DFT results

Crystal  Space group  Case  experimental value  Functional  Remark  Result
elemental silicon-I  -  Hf(i), spin state with total moment 2 μB for defect charge +2 and 3 μB for defect charge +1  Si (Fd-3m): defect level above the valence band 0.32 eV (single crystal, for Hf, double donor, interstitial, DLTS), defect level above the valence band 0.32 eV (for Hf, double donor, interstitial, activation energy)  r²SCAN  the spin is unsure; this method missed its lab check  charge-state transition level (2+/+) referenced to the VBM 0.09 eV; charge-state transition level (2+/+) under the CBM 0.69 eV
h-boron nitride  P63/mmc, hexagonal  Ru(i), dopant-favourable growth limit, μ_Ru − μ_Ru(elemental) = 0 eV  -  r2SCAN+rVV10 with HSE06 band edges  a lower state may be missing; an unsure finite-size correction; not checked against measurements  formation energy at the VBM for charge state +2 0.60 eV